Calculated properties

gaseous WF5(NiPr2)⁺, doublet, cation of: (diisopropylamido)pentafluorotungsten | ωB97X-D3(BJ) (remark: the ion is at best metastable) | largest F-W-N angle 176 degrees